First-principles data

Compound	Symmetry	Theory	Remark	Result
V2MnBaK2O8	P-3m1, No. 164	r2SCAN+U	-	gap slope with pressure -60.5 meV/GPa; calculated gap slope with log volume 4.42 eV; calculated least direct gap slope with log volume 4.10 eV; log moment slope with log volume -0.02; hydrostatic bulk modulus 73.1 GPa
Rb2CoI4	P21/m	r2SCAN+U+rVV10	-	gap slope with pressure -160 meV/GPa; calculated gap slope with log volume 1.81 eV; calculated least direct gap slope with log volume 1.77 eV; log moment slope with log volume 0.04; hydrostatic bulk modulus 11.3 GPa
CaAs	P-62m, No. 189	r2SCAN+rVV10	-	gap slope with pressure -7.7 meV/GPa; calculated gap slope with log volume 0.40 eV; calculated least direct gap slope with log volume -1.15 eV; hydrostatic bulk modulus 51.6 GPa
iron(III) molybdate (Fe2Mo3O12)	P-1, No. 2	r2SCAN+U	-	gap slope with pressure 1.3 meV/GPa; calculated gap slope with log volume -0.05 eV; calculated least direct gap slope with log volume -0.07 eV; log moment slope with log volume 0.06; hydrostatic bulk modulus 42.2 GPa
Fe2Sr2BaN4	Immm, No. 71	r²SCAN	-	gap slope with pressure -26.8 meV/GPa; calculated gap slope with log volume 1.94 eV; calculated least direct gap slope with log volume 1.99 eV; log moment slope with log volume 0.51; hydrostatic bulk modulus 72.2 GPa
CaGe(BO3)2	R-3	r²SCAN	-	gap slope with pressure 37.7 meV/GPa; calculated gap slope with log volume -5.04 eV; calculated least direct gap slope with log volume -8.35 eV; hydrostatic bulk modulus 134 GPa
AlCu2Ba2F11	P32, No. 145	r²SCAN	-	gap slope with pressure -6.9 meV/GPa; calculated gap slope with log volume 0.43 eV; calculated least direct gap slope with log volume 0.42 eV; log moment slope with log volume 0.01; hydrostatic bulk modulus 61.7 GPa
BaFeC2O6	P-1, No. 2	r2SCAN+U	-	gap slope with pressure -39.2 meV/GPa; calculated gap slope with log volume 2.51 eV; log moment slope with log volume 0.02; hydrostatic bulk modulus 63.9 GPa
SrCaB5O9Cl·H2O	P1	r²SCAN	-	gap slope with pressure 67.9 meV/GPa; calculated gap slope with log volume -5.57 eV; calculated least direct gap slope with log volume -5.36 eV; hydrostatic bulk modulus 82.1 GPa
Ti2Cr2O7	C2/m, No. 12	r2SCAN+U	-	gap slope with pressure -0.9 meV/GPa; calculated gap slope with log volume 0.14 eV; log moment slope with log volume 0.23; hydrostatic bulk modulus 156 GPa
barium hexafluorostannate (BaSnF6)	Fm-3m, No. 225	r²SCAN	-	gap slope with pressure 96.8 meV/GPa; calculated gap slope with log volume -4.19 eV; calculated least direct gap slope with log volume -4.19 eV; hydrostatic bulk modulus 43.3 GPa
Be2Na2Si3O9	Pnma, No. 62	r²SCAN	-	gap slope with pressure 46.0 meV/GPa; calculated gap slope with log volume -3.33 eV; calculated least direct gap slope with log volume -3.33 eV; hydrostatic bulk modulus 72.5 GPa
CsRb5Bi2	P3m1	r2SCAN+rVV10	-	gap slope with pressure 70.0 meV/GPa; calculated gap slope with log volume -0.74 eV; calculated least direct gap slope with log volume -1.15 eV; hydrostatic bulk modulus 10.6 GPa
Ta2Ag2BaO7	I4/mmm, No. 139	r²SCAN	-	gap slope with pressure 13.2 meV/GPa; calculated gap slope with log volume -2.04 eV; calculated least direct gap slope with log volume -2.58 eV; hydrostatic bulk modulus 155 GPa
C8H16CuN8Ni	P-1, No. 2	r2SCAN+rVV10	-	gap slope with pressure -13.2 meV/GPa; calculated gap slope with log volume 0.18 eV; calculated least direct gap slope with log volume 0.83 eV; hydrostatic bulk modulus 13.9 GPa
tricalcium diarsenide (Ca3As2)	P-3m1, No. 164	r2SCAN+rVV10	-	gap slope with pressure -177 meV/GPa; calculated gap slope with log volume 6.12 eV; hydrostatic bulk modulus 34.6 GPa
RbSnIO6	P6322	r²SCAN	-	gap slope with pressure 52.3 meV/GPa; calculated gap slope with log volume -2.10 eV; calculated least direct gap slope with log volume -2.55 eV; hydrostatic bulk modulus 40.2 GPa
vacancy-ordered double perovskite dicesium tin hexaiodide	-	r2SCAN+rVV10	-	gap slope with pressure -204 meV/GPa; calculated gap slope with log volume 2.83 eV; calculated least direct gap slope with log volume 2.83 eV; hydrostatic bulk modulus 13.9 GPa
scandium orthoniobate (ScNbO4)	Cmmm, No. 65	r²SCAN	-	gap slope with pressure 6.8 meV/GPa; calculated gap slope with log volume -1.33 eV; calculated least direct gap slope with log volume -1.38 eV; hydrostatic bulk modulus 196 GPa
Tb(NO3)3	P21/c	r2SCAN+rVV10	4f levels left out	gap slope with pressure -2.3 meV/GPa; calculated gap slope with log volume 0.06 eV; calculated least direct gap slope with log volume 0.06 eV; hydrostatic bulk modulus 25.7 GPa
AlSb2Te2BrCl4	C2/c	r2SCAN+rVV10	-	gap slope with pressure 19.7 meV/GPa; calculated gap slope with log volume -0.45 eV; calculated least direct gap slope with log volume -0.44 eV; hydrostatic bulk modulus 22.7 GPa
C32H30Si2	P-1	r2SCAN+rVV10	-	gap slope with pressure -89.6 meV/GPa; calculated gap slope with log volume 0.79 eV; calculated least direct gap slope with log volume 1.38 eV; hydrostatic bulk modulus 8.8 GPa
silver(I) tricyanomethanide (AgC4N3)	Ima2, No. 46	r2SCAN+rVV10	-	gap slope with pressure -62.9 meV/GPa; calculated gap slope with log volume 1.34 eV; calculated least direct gap slope with log volume 1.34 eV; hydrostatic bulk modulus 21.2 GPa
IrVP	Pnma, No. 62	r²SCAN	-	gap slope with pressure -2.4 meV/GPa; calculated gap slope with log volume 0.53 eV; calculated least direct gap slope with log volume 1.07 eV; log moment slope with log volume 1.72; hydrostatic bulk modulus 221 GPa